Crystal & Symmetry & Functional & Remark & ΔE_mix vs. C2/m AgAlSe2O8 and C2/m AgAlS2O8 [meV per atom] \\
\hline
AlAgSeSO8 & Cm & DFT (LDA) & doubtful: it includes the strain energy of another functional's geometry & 6.521 \\